{"formula": "PbSi2Ge3", "sg": "I-4m2, tetragonal", "xc": "GGA-PBE", "mean atomic volume [Å3/atom]": 25.3}
{"formula": "ordered In0.5Ga0.5Sb", "sg": "Cm, monoclinic", "xc": "GGA-PBEsol", "mean atomic volume [Å3/atom]": 24.8}
{"formula": "HfZr3Nb2N6", "sg": "P-6m2", "case": "neutral N vacancy (site 1 of 3), 48-atom cell", "xc": "GGA-PBEsol", "DOS near E_F (about ±0.4 eV) [states/eV per atom]": 0.345}
{"formula": "ordered Ti0.5Zr0.5Te2", "sg": "P2/m, monoclinic", "case": "two-dimensional crystal, 2 layers", "xc": "RPBE", "remark": "doubtful: the k-mesh, or the interpolation on it, may be too coarse", "DOS near E_F (about ±0.2 eV) [states/eV per atom]": 0.306}
{"formula": "CdSe", "case": "(10-10) film, about 11 Å thick, with Te for the outermost Se", "xc": "DFT-LDA", "computed E_g (direct) [eV]": 0.663}
{"formula": "AlAu4", "sg": "R-3m, rhombohedral", "case": "Al-site Ge (Ge_Al), 1 in 7", "xc": "GGA-PBEsol", "substitutional energy [eV]": 0.98}
{"formula": "NbYO4(100) slab", "sg": "P2_1, monoclinic", "case": "10.2 Å film", "xc": "HSE06@PBE", "electron affinity (EA) [eV]": 3.32}
{"formula": "AsP", "case": "neutral P vacancy (V_P) (site 2 of 3) in a sheet, 36-atom cell", "xc": "DFT-LDA", "work function [eV]": 4.61}